The (100) surface of Mg2LaZn4 in I4/mmm (6.9 Å film) was studied in DFT (PBEsol), where its computed Eg equals 0.00 eV. Within HSE06 hybrid DFT, a sheet of ordered SnS₀.₅Se₁.₅ in P2/m (layer count 2) is found to have a computed Eg of 1.53 eV.